| crystal | symmetry | system | theory | result |
|---|---|---|---|---|
| orthorhombic HCdOF | Pnma, #62 | - | PBEsol | energy of formation -1.52 eV/atom |
| trigonal SnPd3Mg2 | P-3m1, #164 | - | PET-OMat-S (machine-learned potential) | energy of formation -0.69 eV/atom |
| hexagonal InAu5 | P-62m, #189 | - | LDA | density of states within about 0.2 eV of the Fermi level 0.296 states/eV per atom |
| Sn3MoS6Se2 | P3m1 | - | HSE06 | calculated band gap 0.00 eV |
| tetragonal HgCu2LaSi | I4mm, #107 | keeping the LaZn2HgSi lattice | PBEsol | density of states within about 0.2 eV of the Fermi level 0.555 states/eV per atom |
| Ba2MgInZn2Ga4 | C222 | - | PBEsol | volume 23.0 Å³/atom |
| SrFI | P4/nmm | - | r2SCAN | volume 27.6 Å³/atom |
| orthorhombic CaGeSi | Imma, #74 | - | r2SCAN | calculated band gap 0.00 eV |
| tetragonal RhCaSi | P4/nmm, #129 | - | r2SCAN | energy of formation -0.89 eV/atom |
| rhombohedral Al4CoPtRh2 | R-3m, #166 | - | r2SCAN | energy of formation -0.97 eV/atom |
| trigonal TaHfSi2C4 | P3m1, #156 | - | LDA | density of states within about 0.2 eV of the Fermi level 0.266 states/eV per atom |
| cubic Rh4Nb4SbP3 | P-43m, #215 | - | MACE-MPA-0 (machine-learned potential) | volume 17.8 Å³/atom |
| KNdSe2 | R-3m | - | HISS | calculated band gap 2.98 eV |
| rhombohedral CeLi2CsCl6 | R-3, #148 | - | PBEsol | net moment 0.10 μB/atom |
| hexagonal Zn3Ag2Sc | P6/mmm, #191 | - | PBEsol | density 7.613 g/cm³; mean distance to the nearest neighbour 2.653 Å; lattice constant a 5.107 Å; lattice constant c 4.411 Å; mean distance from the Ag site to its 12 nearest neighbours 2.801 Å |
| orthorhombic TiNa2Tl2Te4 | C222, #21 | - | HSE06 | calculated band gap 1.95 eV |